Computed values

When Ca2SnGeSe4 (P2/m) (under biaxial strain of -2.25% in the (001) plane, other dimensions fixed) is calculated with MACE-MPA-0 (machine-learned potential) (remark: without LO-TO splitting), the highest optical phonon frequency at Γ is 209 cm-1.
We ran DD-r2SCANH on BaSr3S4 (P4/mmm) and found that its theoretical minimum direct band gap is 4.106 eV.
When CoPtCu10 (C2/m) (pressure: 3 GPa) is calculated with WC, the electronic density of states near the Fermi level (within about 0.4 eV) is 0.546 states/eV per atom, the near-E_F spin polarization is -42.75 % and the max. atomic spin moment m_s is 1.315 μ_B.
When NbPtSi2 (P4/nmm) is calculated with HSE06 (remark: without LO-TO splitting), the highest optical phonon frequency at Γ is 367 cm-1.
We ran HISS+SOC on Na2CdCl4 (Cmmm) (cell parameters taken from Na2MgCl4) and found that its theoretical minimum direct band gap is 6.091 eV.
When rhombohedral Ni3Se2 is calculated with r2SCAN, the room-temperature resistivity is 16.7 micro-ohm cm.
We ran GW (G₀W₀@HSE06) on Al3GaO4 (P1) (+2.4% uniaxial deformation along [001]) and found that its theoretical minimum direct band gap is 4.830 eV.
When Ga4Al2AsSb5 (P3m1) is calculated with r2SCAN, the theoretical energy band gap is 0.00 eV.